[HSE06+D3] HfPt₂S₃Se₃ (No. 8), 2D slab, 1L: cleavage energy = 0.29 J/m²
[rVV10] VPtSe₄ (No. 12), 2D slab, 1L: cleavage energy = 0.48 J/m²
[r²SCAN+D3(BJ)] HfZrS4 (C2/c), sheet, 1 layer: cleavage energy = 0.33 J/m²
[MACE-MPA-0+D3(BJ) (machine-learned potential)] Sb2Te5 (C2/m), sheet, 2 layers: cleavage energy = 0.53 J/m²
[DFT-LDA] AsSeCl (No. 186), 2D slab, 1L: cleavage energy = 0.21 J/m²
[HSE06+D3] NaTaOCl4 (C2/m), sheet, 2 layers (remark: doubtful: the cells may differ in a second way, such as a distortion that only some of them made, so their differences needn't come from the stated change): cleavage energy = 0.06 J/m²
[r²SCAN+D3(BJ)] HfSnS₄ (No. 15), 2D slab, 1L: cleavage energy = 0.30 J/m²
[PET-OMat-S+D3(BJ) (machine-learned potential)] chromium silicon telluride (No. 148), 2D slab, 1L: cleavage energy = 0.43 J/m²
[r²SCAN+D4] BiInSb2Se6 (Cm), sheet, 1 layer: cleavage energy = 0.25 J/m²
[HSE06+D3] CoC4N2H8O4 (C2/m), sheet, 1 layer: cleavage energy = 0.49 J/m²
[vdW-DF] In₂Ga₂Se₃Te (No. 6), 2D slab, 2-layer: cleavage energy = 0.20 J/m²
[SevenNet-l3i5+D3(BJ) (machine-learned potential)] Bi2OS2 (C2/m), sheet, 2 layers: cleavage energy = 0.58 J/m²
[PET-OMat-S+D3(BJ) (machine-learned potential)] InSbSe (Cm), sheet, 2 layers: cleavage energy = 0.34 J/m²
[optB88-vdW] BiAsSe₃ (No. 160), 2D slab, 1L: cleavage energy = 0.39 J/m²
[r²SCAN+D3(BJ)] CaOBr (No. 12), 2D slab, 3-layer: cleavage energy = 0.22 J/m²
[HSE06+D3] TeSe₂ (No. 166), 2D slab, 2-layer: cleavage energy = 0.24 J/m²
[rVV10] Sn₄PtS₉Se (No. 8), 2D slab, 2-layer: cleavage energy = 0.38 J/m²
[rVV10] ZrSeTe (No. 186), 2D slab, 2-layer: cleavage energy = 0.38 J/m²
[rVV10] MoReS₄ (No. 8), 2D slab, 2-layer: cleavage energy = 0.50 J/m²
[rVV10] Hf₂TaSe₄Te₂ (No. 12), 2D slab, 2-layer: cleavage energy = 0.41 J/m²
[vdW-DF2] ZrP2O6F2 (P-3m1), sheet, 2 layers: cleavage energy = 0.45 J/m²
[rVV10] 1T-vanadium(II) bromide, 2D slab, 2-layer (remark: not the ground state): cleavage energy = 0.30 J/m²
[rev-vdW-DF2] As₅P (No. 39), 2D slab, 2-layer: cleavage energy = 0.53 J/m²
[PET-OMAD-S+D3(BJ) (machine-learned potential)] 1T-hafnium disulfide (No. 164), 2D slab, 3-layer: cleavage energy = 0.69 J/m²